Computed values

Ga5N4As [R3m, rhombohedral]
functional: DFT-LDA
density of states within about 0.2 eV of the Fermi level: 0.134 states/eV per atom

InGaNAs [Pm, monoclinic]
functional: r²SCAN+rVV10
density of states within about 0.2 eV of the Fermi level: 0.143 states/eV per atom

Ti3Ni2Ga [P4/mmm, tetragonal]
functional: AM05+SOC
density of states within about 0.2 eV of the Fermi level: 1.094 states/eV per atom

L12 AlPt3
functional: GGA-PBEsol
density of states within about 0.2 eV of the Fermi level: 0.656 states/eV per atom
mean Fermi velocity: 3.866 10⁵ m/s

TiPdGe [P-62m, hexagonal], biaxial ε_∥ = +3.6%, (0001) plane
functional: r²SCAN-L
density of states within about 0.2 eV of the Fermi level: 0.438 states/eV per atom
energy relative to the unstrained cell: 19.17 meV/atom
mean in-plane stress, positive in tension: 4.710 GPa

Sn2Ge3C [P3m1, trigonal], biaxial ε_∥ = +2.4%, (10-10) plane
functional: HSE
density of states within about 0.2 eV of the Fermi level: 0.103 states/eV per atom
energy relative to the unstrained cell: 12.89 meV/atom
mean in-plane stress, positive in tension: 3.561 GPa

YTiMoIr2 [I-4m2, tetragonal]
functional: MS-B86bl
density of states within about 0.2 eV of the Fermi level: 0.652 states/eV per atom

Ru7Rh [Cmm2]
functional: DFT-LDA
density of states within about 0.2 eV of the Fermi level: 0.831 states/eV per atom

CuGaSn [F-43m, cubic]
functional: HSE
density of states within about 0.2 eV of the Fermi level: 0.301 states/eV per atom
mean Fermi velocity: 13.50 10⁵ m/s

Y2RuSi [P4/mmm, tetragonal], lattice parameters set to Y2RuAl values
functional: GGA-PBEsol
density of states within about 0.2 eV of the Fermi level: 0.487 states/eV per atom
mean Fermi velocity: 5.394 10⁵ m/s
Drude plasma energy (mean over directions): 4.749 eV
Drude plasma energy (in the basal plane): 4.400 eV
Drude plasma energy (along c): 5.380 eV
resistivity times mean free path, ρλ (mean over directions): 13.91 10⁻¹⁶ Ω m²

TiMoPtAl [Pmmm, orthorhombic]
functional: optB88-vdW
density of states within about 0.2 eV of the Fermi level: 0.846 states/eV per atom
mean Fermi velocity: 3.146 10⁵ m/s

Sc2GeS [R-3m]
functional: HSE
density of states within about 0.2 eV of the Fermi level: 0.164 states/eV per atom
mean Fermi velocity: 6.424 10⁵ m/s

BaPdSiGe2 [I4mm], +3% biaxial strain in the (100) plane, other dimensions held
functional: DFT-LDA
density of states within about 0.2 eV of the Fermi level: 0.384 states/eV per atom
energy relative to the unstrained cell: 20.90 meV/atom
mean in-plane stress, positive in tension: 5.231 GPa

SrAgLiSi2 [I-4m2, tetragonal], lattice parameters set to SrAgCuSi2 values
functional: HSE
density of states within about 0.2 eV of the Fermi level: 0.298 states/eV per atom

Fe2Ni2Al [R-3m, rhombohedral]
functional: GGA-PBEsol
density of states within about 0.2 eV of the Fermi level: 1.045 states/eV per atom
spin polarisation near the Fermi level: -54.65 %
shear modulus (Hill average): 59.63 GPa
Young's modulus (Hill average): 161.7 GPa
elastic constant C11: 344.5 GPa
elastic constant C12: 144.8 GPa

LaNiCuGa [R3m, rhombohedral]
functional: HSE
density of states within about 0.2 eV of the Fermi level: 0.561 states/eV per atom
mean Fermi velocity: 4.880 10⁵ m/s

Ga2AlBSb4 [R3m, rhombohedral]
functional: AM05
density of states within about 0.2 eV of the Fermi level: 0.037 states/eV per atom

Hf4GaPb [I422, tetragonal]
functional: r²SCAN
density of states within about 0.2 eV of the Fermi level: 0.552 states/eV per atom

AuCd-type MoPt, biaxial ε_∥ = -0.8%, (010) plane
functional: r²SCAN+SOC
density of states within about 0.2 eV of the Fermi level: 0.685 states/eV per atom
mean Fermi velocity: 3.686 10⁵ m/s
energy relative to the unstrained cell: 3.919 meV/atom
mean in-plane stress, positive in tension: -5.073 GPa

Cr2InB2 [Cmmm, orthorhombic]
functional: r²SCAN
density of states within about 0.2 eV of the Fermi level: 0.704 states/eV per atom

BaCuZnIn [R3m, rhombohedral]
functional: r²SCAN
density of states within about 0.2 eV of the Fermi level: 0.674 states/eV per atom
mean Fermi velocity: 4.237 10⁵ m/s
Drude plasma energy (mean over directions): 4.574 eV
Drude plasma energy (in the basal plane): 5.145 eV
Drude plasma energy (along c): 3.137 eV
resistivity times mean free path, ρλ (mean over directions): 15.78 10⁻¹⁶ Ω m²

Ti2CoGa [F-43m]
functional: GGA-PBEsol
density of states within about 0.2 eV of the Fermi level: 0.889 states/eV per atom
mean Fermi velocity: 1.506 10⁵ m/s
spin polarisation near the Fermi level: 97.81 %
largest spin moment on one atom: 1.142 μB

ZrTaSnSe6 [P3m1, trigonal]
functional: LAK
density of states within about 0.2 eV of the Fermi level: 0.292 states/eV per atom

SnCGeSi5 [Pmm2, orthorhombic], shear strain of +2.25% between the [001] and [010] directions
functional: GGA-PBEsol
density of states within about 0.2 eV of the Fermi level: 0.088 states/eV per atom
energy relative to the unstrained cell: 1.919 meV/atom
shear stress: 1.447 GPa